Computed values

formula & space group & functional & formation energy [eV atom⁻¹] \\
\hline
LiB26N26 & P-1 & r2SCAN+D4 & -1.3 \\
Ca$_6$PtI$_{10}$ & #2 & r2SCAN+rVV10 & -1.6 \\